First-principles data

When the reaction O-H* + Ru(tmm)(CO)3 → O-Ru(CO)3(tmm·H)* (Ru(tmm)(CO)3 = tricarbonyl(trimethylenemethane)ruthenium) at a full inhibitor layer of (tert-butyl)(dimethylamino)dimethylsilane (bound by SiMe2(tBu)(NMe2) + H* → SiC6H15* + C2H7N; 0.7 per nm²) on methylated amorphous SiO2 (a model of SiOCH), with 2.8 Si-CH3 and 1.4 OH per nm² (1.45 nm² cell, gas at 10 Pa) is calculated with transition-state theory on rev-vdW-DF2//r²SCAN+rVV10 (remark: not checked against measurements; one patch of a glass that a learned potential made; the product can fall back, so it assumes a further step that takes 1 s; the slab may have a lower form; with estimated vibrations), the log10 of the net rate per site in s⁻¹ at 150 °C, ignoring competing reactions is -20.3, the log10 of the net rate per site in s⁻¹ at 250 °C, ignoring competing reactions is -19.1 and the log10 of the net rate per site in s⁻¹ at 350 °C, ignoring competing reactions is -18.2.
We ran transition-state theory on r²SCAN+rVV10 on the reaction Mo(cht)(CO)3 → C10H7MoO3* + H* (by C-H scission; Mo(cht)(CO)3 = tricarbonyl(cycloheptatriene)molybdenum) at a full inhibitor layer of 3-hexyne (bound by hexyne → C6H9* + ½ H2; 3.4 per nm²) on bare W(110) (1.48 nm² cell, gas at 10 Pa) (remark: not checked against measurements; assumes that the H is carried off; from a constrained structure, not a true saddle; the top may be a constrained point on the way into the layer; with estimated vibrations) and found that its log10 of the net rate per site in s⁻¹ at 150 °C, ignoring competing reactions is -30.9, its log10 of the net rate per site in s⁻¹ at 250 °C, ignoring competing reactions is -25.9 and its log10 of the net rate per site in s⁻¹ at 350 °C, ignoring competing reactions is -22.4.
When the reaction [C3H4F3S]* + MoCl5 → Cl* + [C3H4F3S]MoCl4 at a full inhibitor layer of CF3C2H4SH (bound by CF3C2H4SH → C3H4SF3* + ½ H2; 5.6 per nm²), less one molecule per cell, on TiN(100) (clean surface) (1.78 nm² cell, gas at 10 Pa) is calculated with transition-state theory on r²SCAN+rVV10 (remark: not checked against measurements; from a constrained structure, not a true saddle; in the adsorbed product the ligand only bridges to the surface; its electronic state is in doubt; other bonds change too; the top may be a constrained point on the way into the layer; with estimated vibrations), the log10 of the net rate per site in s⁻¹ at 250 °C, ignoring competing reactions is -7.4, the log10 of the net rate per site in s⁻¹ at 400 °C, ignoring competing reactions is -6.2 and the log10 of the net rate per site in s⁻¹ at 550 °C, ignoring competing reactions is -5.4.
We ran transition-state theory on r²SCAN+rVV10 on the reaction Hf(NMe2)4 → HfC8H24N4(H)* (in which the surface's O-H bond parts, with what it took from the surface in brackets; Hf(NMe2)4 = tetrakis(dimethylamido)hafnium) at a full inhibitor layer of 1-octanethiol (bound by OctSH + OH* → C8H17S* + H2O; 4.2 per nm²), less one molecule per cell, on non-crystalline HfO2 with 6.7 surface OH groups per square nanometer (1.19 nm² cell, gas at 10 Pa) (remark: not checked against measurements; from a constrained structure, not a true saddle; one patch of a glass that a learned potential made; the product can fall back, so it assumes a further step that takes 1 s; the top may be a constrained point on the way into the layer; with estimated vibrations) and found that its log10 of the net rate per site in s⁻¹ at 150 °C, ignoring competing reactions is -3.8, its log10 of the net rate per site in s⁻¹ at 250 °C, ignoring competing reactions is -6.9 and its log10 of the net rate per site in s⁻¹ at 350 °C, ignoring competing reactions is -9.1.
When the reaction Hf(NMe2)4 → C8H23HfN4* + H* (by C-H scission; Hf(NMe2)4 = tetrakis(dimethylamido)hafnium) at a full inhibitor layer of butanoic acid (bound by nPrCOOH → C4H7O2* + ½ H2; 6.1 per nm²) on bare Cu(111) (1.48 nm² cell, gas at 10 Pa) is calculated with transition-state theory on optB88-vdW//r²SCAN+rVV10 (remark: not checked against measurements; a surface atom is drawn up, over an unknown barrier; from a constrained structure, not a true saddle; the final products' energy is unknown; with estimated vibrations), the log10 of the net rate per site in s⁻¹ at 150 °C, ignoring competing reactions is -39.9, the log10 of the net rate per site in s⁻¹ at 250 °C, ignoring competing reactions is -33.3 and the log10 of the net rate per site in s⁻¹ at 350 °C, ignoring competing reactions is -28.8.